Computed values

Compound	Space group	Case	Functional	Remark	Result
hydrogen-passivated germanium (001) surface with 2×1 periodicity	-	reaction Ge2H6(g) + H* → GeH3* + GeH4(g) (exchange with a surface group; the molecule's Ge atom gives one of its own H atoms to the leaving group, and takes the surface's) at a surface Ge atom, 2.56 nm² cell	ωB97M-V//r2SCAN+rVV10 with a CCSD(T) cluster correction	not checked against measurements	activation barrier (from the adsorbed state) 1.84 eV; transition-state energy (relative to the separated reactants) 1.32 eV; reverse barrier (from the adsorbed products) 1.95 eV; overall barrier (largest rise from any state to a later one, desorption included) 1.84 eV
gas-phase ion-pair formation e⁻ + SbH2(NMe2) → SbH(NMe2)⁺ + H⁻ + e⁻	-	-	PBE0-D3(BJ)//ωB97X-D3(BJ)	not checked against measurements	thermochemical threshold energy at 0 K 8.74 eV
initially clean rutile SnO<sub>2</sub>(110) with 3.1 adsorbed HCl molecules per nm²	-	removal of one surface atom as H2O(g), 1.29 nm² cell	RPBE//r2SCAN+rVV10	not checked against measurements; an upper bound; sensitive to the slab's thickness	removal energy (at the easiest site found, with any ligands taken from the surface) 2.58 eV
alpha-aluminium oxide	-	substitutional N impurity at the O site paired with an Al monovacancy, charge -1, spin 1/2, about C1 symmetry, nucleus: O with 4 Al at 1.84 to 1.94 Å, 2.42 Å from the atom with the most spin	HSE06	-	isotropic ¹⁷O hyperfine coupling a -11.5 MHz; axial ¹⁷O hyperfine coupling b (A∥ = a + 2b) -4.76 MHz; quadrupole coupling eQVzz/h of ¹⁷O 2.02 MHz; field-gradient asymmetry η 0.68; net spin on the atom (in its Voronoi cell) 0.026 electrons; net s spin on the atom (in its PAW sphere) 0.002 electrons
Cd-doped InP (F-43m, 7.3×10²⁰ cm⁻³, 3.7% of In sites substituted)	-	periodic array of neutral dopants, at the undoped r2SCAN+rVV10 lattice, no spin-orbit coupling	LAK on r2SCAN geometries	the same calculation in HSE06 missed its lab check	rise of the absorption edge (undoped host with as many holes in rigid bands) 0.347 eV; optical effective mass (undoped host with as many holes in rigid bands) 0.555 m_e; unscreened plasma energy (undoped host with as many holes in rigid bands) 1.34 eV
2×1-reconstructed Si(100) slab with both atoms of every dimer singly H-terminated	-	surface Si atom (bonded to 3 Si, and to Si of the adsorbate; 1.1 Å below the adsorbate-free surface's top heavy atom) beside reacted SiCl2 (inserted into a surface Si-Si bond), coverage 0.85 per nm²	r2SCAN on r2SCAN+rVV10 geometries	other products may be lower	Bader charge of Si (ground state) -0.05 e; Bader charge of Si (with the core hole, counting its charge) -1.50 e
reaction AlH(CH3)2* → AlH(CH3)* + CH3* on Al/Ni-terminated NiAl(110) precovered with 8.5 CO per nm²	-	0.94 nm² cell	harmonic transition-state theory on r2SCAN+rVV10//rev-vdW-DF2	the same calculation in rev-vdW-DF2 missed its lab check on clean surfaces' barriers	log10 of the forward rate constant in s⁻¹ (200 °C) 6.6; log10 of the forward rate constant in s⁻¹ (300 °C) 7.7; log10 of the forward rate constant in s⁻¹ (400 °C) 8.4
Si<sub>2</sub>CN<sub>4</sub> (silicon carbodiimide nitride)	Aea2	substitutional In impurity at the Si site	r2SCAN with HSE06 band edges	an unsure finite-size correction; the carriers may be the host's own; a charge may not be stable; the host's gap may be too narrow; this method missed its lab check	transition level above valence band (-1/-3) 5.20 eV; transition level below conduction band (-1/-3) 0.58 eV